Calculated properties

Ru5Ni3 (space group Im-3m)
functional: PBEsol
unit-cell edge length a: 5.843 Å
ρ_calc: 11.34 g cm⁻³
mean NN distance: 2.530 Å

Co2NiCu2 (space group P3m1)
functional: PBEsol
unit-cell edge length a: 2.473 Å
cell parameter along the c axis: 20.30 Å
ρ_calc: 9.384 g cm⁻³
mean NN distance: 2.441 Å
smallest first-neighbour distance of nickel: 2.417 Å
longest Ni bond length in the first coordination shell: 2.473 Å

orthorhombic HfZr2TiO8 (space group C222, no. 21), under biaxial strain of +1.2% in the (001) plane
functional: PBEsol
unit-cell edge length a: 5.623 Å
b-axis length: 10.51 Å
cell parameter along the c axis: 5.480 Å
ρ_calc: 5.503 g cm⁻³
mean NN distance: 2.009 Å
smallest first-neighbour distance of oxygen: 1.960 Å

rhombohedral CoNiSi4 (space group R-3m, no. 166)
functional: r²SCAN
unit-cell edge length a: 3.766 Å
cell parameter along the c axis: 37.06 Å
ρ_calc: 5.032 g cm⁻³
mean NN distance: 2.279 Å

monoclinic Hf2Ti3N5 (space group C2/m, no. 12), under biaxial strain of -1.6% in the (001) plane
functional: PBEsol
unit-cell edge length a: 9.991 Å
b-axis length: 3.023 Å
cell parameter along the c axis: 7.567 Å
ρ_calc: 9.496 g cm⁻³
mean NN distance: 2.114 Å
smallest first-neighbour distance of titanium: 2.086 Å

monoclinic Na5Sb5P6H2 (space group Cm, no. 8)
functional: PBE
unit-cell edge length a: 9.888 Å
b-axis length: 12.84 Å
cell parameter along the c axis: 6.914 Å
ρ_calc: 3.533 g cm⁻³
mean NN distance: 2.475 Å
β (conventional cell): 102.5 degrees

hexagonal niobium monosulfide (space group P-6m2, no. 187)
functional: r²SCAN
unit-cell edge length a: 3.298 Å
cell parameter along the c axis: 3.312 Å
ρ_calc: 6.650 g cm⁻³
mean NN distance: 2.524 Å
experimental value: a = 3.32, c = 3.23 Å (WC type, S-poor, in equilibrium with Nb, X-ray powder diffraction)

monoclinic Ge3Si8C3 (space group Cm, no. 8)
functional: PBE
unit-cell edge length a: 15.80 Å
b-axis length: 3.607 Å
cell parameter along the c axis: 8.875 Å
ρ_calc: 3.422 g cm⁻³
mean NN distance: 2.094 Å
β (conventional cell): 113.3 degrees

orthorhombic In3GaPSb3 (space group Pmm2, no. 25)
functional: PBE
unit-cell edge length a: 4.488 Å
b-axis length: 4.519 Å
cell parameter along the c axis: 12.71 Å
ρ_calc: 5.222 g cm⁻³
mean NN distance: 2.723 Å
smallest first-neighbour distance of indium: 2.654 Å

tetragonal Na2Zn2CSe (space group P4mm, no. 99)
functional: PBEsol
unit-cell edge length a: 3.831 Å
ρ_calc: 4.298 g cm⁻³
mean NN distance: 2.444 Å
smallest first-neighbour distance of sodium: 2.820 Å

tetragonal La2TiVO6 (space group P4/mmm, no. 123)
functional: PBE
unit-cell edge length a: 3.937 Å
cell parameter along the c axis: 7.858 Å
ρ_calc: 6.442 g cm⁻³
mean NN distance: 2.121 Å

Cd3ZnTe4 (space group Cm), +3% biaxial strain in the (001) plane
functional: r²SCAN
unit-cell edge length a: 17.41 Å
b-axis length: 4.684 Å
cell parameter along the c axis: 7.761 Å
ρ_calc: 5.507 g cm⁻³
mean NN distance: 2.770 Å
smallest first-neighbour distance of cadmium: 2.811 Å